When the ordered ZnSe₀.₅Te₀.₅(11-20) surface (R3m, #160) (6.2 Å film) is calculated with PET-OMat-S+D3(BJ) (machine-learned potential), the surface energy per unit area is 0.47 J m⁻².

When a substitutional B dopant (B_C) in C (I4₁/amd, #141) (under -1% of biaxial strain in the (001) plane, 1.85% B) is calculated with DFT (PBEsol), the lattice parameter along the a axis is 2.490 angstrom, the unit-cell edge length c is 3.569 angstrom, the mean dopant–neighbour distance over the 4 closest atoms is 1.570 angstrom and the change in cell volume per atom is 0.275 %.

When L21 Co₂GeNi is calculated with DFT (PBEsol), the mean atomic volume is 11.0 Å^3/atom.

We ran DFT (PBE) on the FeNi(0 1 0) surface (Cmmm, #65) (16.1 Å film) and found that its net magnetic moment μ is 1.67 μ_B/atom.